r2SCAN meta-GGA run on WI2Cl2 (space group Cmmm, No. 65) finished: largest atomic moment = 1.18 μB, magnetisation = 0.15 T, size of the spin polarisation at Fermi level = 99 %, lead of parallel spins over the best other order = 17 meV per magnetic atom